non-crystalline SiO2 with 4.1 surface OH groups per square nanometer, reaction O-H* + MoO2Cl2 → O-MoO2Cl* + HCl at a full inhibitor layer of trimethoxy(phenyl)silane (bound by SiPh(OMe)3 + H* → SiC8H11O2* + CH4O; 2.1 per nm²), less one molecule per cell,, 1.45 nm² supercell, gas pressure 10 Pa by transition-state theory on r2SCAN+rVV10 (remark: not checked against measurements; one patch of a glass that a learned potential made; the reference layer relaxed to a lower form; the slab has a lower form; with estimated vibrations) -> log10 k in s⁻¹ for the product desorption step at 400 °C 12.7, decadic logarithm of the reaction probability per incident molecule at 400 °C -3.3